Calculated properties

Crystal	System	Functional	Remark	Standard free energy change ΔG° at 25 °C [kJ mol⁻¹]
aqueous conversion of [Bi(C2H3O2)2(H2O)5]⁺ (tricapped trigonal prismatic, singlet, ligand bound by 4 carboxyl O) to [Bi(C2H3O2)2(H2O)4]⁺ (dodecahedral, singlet, ligand bound by 4 carboxyl O)	balanced by liquid water; ligand, in any protonation state: acetate	ωB97M-V/SMD//B3LYP-D4 with 12 explicit outer waters and a learned potential's vibrations	not checked against measurements; unsure by about 10 kJ/mol	3.0
aqueous conversion of [Cd(H3SiO4)(OH)(H2O)4] (distorted octahedral, singlet, ligand bound by 1 O, protonated at O ×3) to [Cd(H3SiO4)(OH)(H2O)2] (tetrahedral, singlet, ligand bound by 1 O, protonated at O ×3)	balanced by liquid water; ligand, in any protonation state: silicate	LC-ωPBE-D3(BJ)/SMD//B3LYP-D4 with no outer waters	not checked against measurements	-12.7
aqueous conversion of [Zr(C7H5O3)(OH)3(H2O)2] (distorted octahedral, singlet, ligand bound by 1 carboxyl O, protonated at phenolic O) to [Zr(C7H5O3)(OH)3(H2O)] (octahedral, singlet, ligand bound by 1 carboxyl O and 1 phenolic O, protonated at carboxyl O)	balanced by liquid water; ligand, in any protonation state: salicylate	LC-ωPBE-D3(BJ)/SMD//B3LYP-D4 with no outer waters	not checked against measurements	5.6
the aqueous conversion of [Bi(C10H12N2O8)(H2O)2]⁻ (dodecahedral, singlet, ligand bound by 2 amine N and 4 carboxyl O) to [Bi(C10H12N2O8)(H2O)]⁻ (capped trigonal prismatic, singlet, ligand bound by 2 amine N and 4 carboxyl O)	balanced by liquid water; ligand, in any protonation state: ethylenediaminetetraacetate	r²SCAN-D4/SMD//B3LYP-D4 with no outer waters	not checked against measurements	-6.2
aqueous conversion of [Ce(C5H7O2)(OH)(H2O)6]²⁺ (tricapped trigonal prismatic, singlet, ligand bound by 2 carbonyl O) to [Ce(C5H7O2)(OH)(H2O)4]²⁺ (capped trigonal prismatic, singlet, ligand bound by 2 carbonyl O)	balanced by liquid water; ligand, in any protonation state: acetylacetonate	PBE0-D3(BJ)/SMD//B3LYP-D4 with no outer waters	not checked against measurements	-15.1
the aqueous conversion of [RuO2(C2O4)(H2O)] (trigonal bipyramidal, triplet, ligand bound by 2 carboxyl O) to [RuO(C2O4)(OH)2(H2O)] (octahedral, singlet, ligand bound by 2 carboxyl O)	balanced by liquid water; ligand, in any protonation state: oxalate	LC-ωPBE-D3(BJ)/SMD//B3LYP-D4 with no outer waters	not checked against measurements	21.6
aqueous conversion of [Cu(NH3)2(H2O)4]³⁺ (octahedral, triplet) to [Cu(NH3)2(H2O)4]³⁺ (octahedral, singlet)	-	ωB97M-V/SMD//B3LYP-D4 with no outer waters	not checked against measurements	9.3
aqueous conversion of [Sr(C2HO4)(H2O)6]⁺ (dodecahedral, singlet, ligand bound by 2 carboxyl O, protonated at carboxyl O) to [Sr(C2HO4)(H2O)7]⁺ (dodecahedral, singlet, ligand bound by 1 carboxyl O, protonated at carboxyl O)	balanced by liquid water; ligand, in any protonation state: oxalate	r²SCAN-D4/SMD//B3LYP-D4 with no outer waters	not checked against measurements	13.8
aqueous conversion of [Hf(C3H2O4)(OH)(H2O)5]⁺ (dodecahedral, singlet, ligand bound by 2 carboxyl O) to [Hf(C3H2O4)(OH)(H2O)4]⁺ (pentagonal bipyramidal, singlet, ligand bound by 2 carboxyl O)	balanced by liquid water; ligand, in any protonation state: malonate	ωB97M-V/SMD//B3LYP-D4 with 12 explicit outer waters and a learned potential's vibrations	not checked against measurements; unsure by about 10 kJ/mol	9.0
aqueous conversion of [Ti(SO4)(H2O)5]⁺ (octahedral, doublet, ligand bound by 1 sulfuryl O) to [Ti(HSO4)(OH)(H2O)4]⁺ (octahedral, doublet, ligand bound by 1 sulfuryl O, protonated at sulfuryl O)	balanced by liquid water; ligand, in any protonation state: sulfate	LC-ωPBE-D3(BJ)/SMD//B3LYP-D4 with no outer waters	not checked against measurements	15.8
aqueous conversion of [Hf(C9H6NO)(OH)3(H2O)] (distorted octahedral, singlet, ligand bound by 1 phenolic O and 1 ring N) to [Hf(C9H7NO)(OH)4(H2O)] (octahedral, singlet, ligand bound by 1 phenolic O, protonated at ring N)	balanced by liquid water; ligand, in any protonation state: 8-hydroxyquinolinate	ωB97M-V/SMD//B3LYP-D4 with no outer waters	not checked against measurements	28.6
aqueous conversion of [Sn(H3SiO4)(OH)4(H2O)]⁻ (octahedral, singlet, ligand bound by 1 O, protonated at O ×3) to [Sn(H3SiO4)(OH)4]⁻ (trigonal bipyramidal, singlet, ligand bound by 1 O, protonated at O ×3)	balanced by liquid water; ligand, in any protonation state: silicate	ωB97M-V/SMD//B3LYP-D4 with no outer waters	not checked against measurements	5.3